Formula	Symmetry	System	Theory	Result	measured
CaMnAl2O6	P21/c	-	r²SCAN+U	density ρ 4.17 g/cm³; decomposition energy ΔE$_d$ (compound minus competing phases) 24 meV/atom	-
orthorhombic GaRhO$_2$(SeO$_3$)	No. 33	spin-unpolarized	r²SCAN+U+rVV10	density ρ 6.38 g/cm³	-
cubic SrNb$_2$	No. 227	-	r2SCAN	density ρ 6.06 g/cm³; decomposition energy ΔE$_d$ (compound minus competing phases) 805 meV/atom; cohesion energy 4.08 eV per atom; density of states at the Fermi energy 1.30 per eV per atom	-
orthorhombic Sr$_2$RuO$_5$	No. 62	-	r2SCAN	density ρ 5.57 g/cm³; decomposition energy ΔE$_d$ (compound minus competing phases) 14 meV/atom; cohesion energy 5.17 eV per atom	-
monoclinic YBiCo₂Se₅ (yttrium bismuth cobalt selenide)	Pm, #6	-	r²SCAN+rVV10	density ρ 6.19 g/cm³; decomposition energy ΔE$_d$ (compound minus competing phases) 56 meV/atom; cohesion energy 4.18 eV per atom	-
Mn2TiO6	P21	-	r2SCAN	density ρ 4.83 g/cm³; decomposition energy ΔE$_d$ (compound minus competing phases) 69 meV/atom; cohesion energy 5.51 eV per atom	-
MnHfO3	P63cm	-	r²SCAN+U	density ρ 7.74 g/cm³; decomposition energy ΔE$_d$ (compound minus competing phases) 19 meV/atom	-
Tm2S3	P2/m	-	r2SCAN	density ρ 5.09 g/cm³; decomposition energy ΔE$_d$ (compound minus competing phases) 82 meV/atom	Tm2S3 (new type): density = 6.06 g/cm³ (phase obtained by shock compression)
GeSbBr8	P-1	-	r²SCAN+rVV10	density ρ 4.17 g/cm³; decomposition energy ΔE$_d$ (compound minus competing phases) 10 meV/atom; cohesion energy 2.46 eV per atom	-
orthorhombic CuFeSc$_2$O$_6$	No. 73	-	r²SCAN+U	density ρ 4.53 g/cm³; decomposition energy ΔE$_d$ (compound minus competing phases) 65 meV/atom	-
monoclinic Mo$_5$O$_{14}$	No. 10	-	r²SCAN+U	density ρ 4.10 g/cm³; decomposition energy ΔE$_d$ (compound minus competing phases) 20 meV/atom	-
monoclinic NbMo$_4$N$_3$	No. 12	-	r2SCAN	density ρ 9.15 g/cm³; decomposition energy ΔE$_d$ (compound minus competing phases) 98 meV/atom; cohesion energy 5.93 eV per atom; density of states at the Fermi energy 0.52 per eV per atom	-
monoclinic Sr$_3$BiMn$_2$Ti$_2$O$_{12}$	No. 9	-	r2SCAN	density ρ 6.15 g/cm³; decomposition energy ΔE$_d$ (compound minus competing phases) 21 meV/atom; cohesion energy 5.67 eV per atom; density of states at the Fermi energy 0.04 per eV per atom	-
monoclinic SrLa$_2$CoO$_6$	No. 4	-	r²SCAN+U	density ρ 5.42 g/cm³; decomposition energy ΔE$_d$ (compound minus competing phases) 32 meV/atom	-
orthorhombic AlTi$_3$N$_5$	No. 55	-	r2SCAN	density ρ 4.66 g/cm³; decomposition energy ΔE$_d$ (compound minus competing phases) 169 meV/atom; cohesion energy 6.14 eV per atom; density of states at the Fermi energy 0.03 per eV per atom	-
hexagonal InMo$_3$S$_3$	No. 176	-	r²SCAN+rVV10	density ρ 5.92 g/cm³; decomposition energy ΔE$_d$ (compound minus competing phases) 41 meV/atom; cohesion energy 4.85 eV per atom	-
monoclinic Co$_6$C$_9$H$_{14}$Se$_6$	No. 8	-	r2SCAN	density ρ 3.42 g/cm³; decomposition energy ΔE$_d$ (compound minus competing phases) 71 meV/atom; cohesion energy 4.30 eV per atom	-
monoclinic NaCdInBi$_2$	No. 10	-	r²SCAN+rVV10	density ρ 6.88 g/cm³; decomposition energy ΔE$_d$ (compound minus competing phases) 46 meV/atom; cohesion energy 2.21 eV per atom; density of states at the Fermi energy 0.06 per eV per atom	-
orthorhombic NbO$_2$I	No. 62	-	r²SCAN+D4	density ρ 5.34 g/cm³; decomposition energy ΔE$_d$ (compound minus competing phases) -18 meV/atom	-
triclinic AuVSe$_3$	No. 2	-	r²SCAN+rVV10	density ρ 6.47 g/cm³; decomposition energy ΔE$_d$ (compound minus competing phases) 96 meV/atom; cohesion energy 3.82 eV per atom; density of states at the Fermi energy 0.20 per eV per atom	-
triclinic VMoS$_4$F	No. 1	-	r²SCAN+rVV10	density ρ 3.86 g/cm³; decomposition energy ΔE$_d$ (compound minus competing phases) 61 meV/atom; cohesion energy 4.75 eV per atom; density of states at the Fermi energy 0.10 per eV per atom	-
PdHfO4	Pca21	-	r2SCAN	density ρ 8.55 g/cm³; decomposition energy ΔE$_d$ (compound minus competing phases) 36 meV/atom; cohesion energy 5.73 eV per atom	-
monoclinic PdRu$_2$O$_4$	No. 14	-	r2SCAN	density ρ 7.80 g/cm³; decomposition energy ΔE$_d$ (compound minus competing phases) 164 meV/atom; cohesion energy 4.87 eV per atom; density of states at the Fermi energy 0.43 per eV per atom	-
monoclinic MgZnBeS$_3$	No. 9	-	r²SCAN+rVV10	density ρ 2.92 g/cm³; decomposition energy ΔE$_d$ (compound minus competing phases) 53 meV/atom; cohesion energy 4.02 eV per atom	-